Calculated properties

| Crystal | Symmetry | System | Functional | Shear modulus (Hill average) [GPa] | Young's modulus (Hill average) [GPa] | Elastic constant C11 [GPa] | Elastic constant C12 [GPa] | Elastic constant C13 [GPa] | Elastic constant C33 [GPa] |
|---|---|---|---|---|---|---|---|---|---|
| tetragonal CeIrAl4Sn2 | P4/mmm, tetragonal | - | PET-OMat-S (machine-learned potential) | 28.18 | 75.16 | 128.9 | 42.93 | 64.44 | 83.71 |
| tetragonal GdCuOSe | P4/nmm, tetragonal | - | SevenNet-0 (machine-learned potential) | 26.14 | 71.03 | 152.5 | 58.02 | 58.63 | 107.6 |
| rhombohedral Sc8HfP6 | R-3, rhombohedral | at 1.5 GPa | PET-OMAD-S (machine-learned potential) | 32.72 | 81.95 | 137.3 | 59.07 | 47.68 | 41.67 |
| tetragonal MgCo2Ge | P4/mmm, tetragonal | - | MACE-MPA-0 (machine-learned potential) | 73.52 | 188.1 | 252.9 | 82.13 | 108.0 | 182.9 |